First-principles data

| compound | symmetry | functional | Hill-averaged shear modulus GH [GPa] | polycrystalline Young's modulus (Hill) [GPa] | elastic stiffness c11 [GPa] | elastic stiffness c12 [GPa] | elastic stiffness c13 [GPa] | elastic stiffness c33 [GPa] |
|---|---|---|---|---|---|---|---|---|
| trigonal ordered Ga0.5Al0.5Bi | P3m1 | PBEsol | 21.48 | 55.16 | 73.93 | 31.33 | 21.32 | 87.96 |
| tetragonal FePtGa2 | P4/mmm | SevenNet-0 (machine-learned potential) | 31.39 | 86.18 | 131.5 | 93.29 | 107.6 | 142.7 |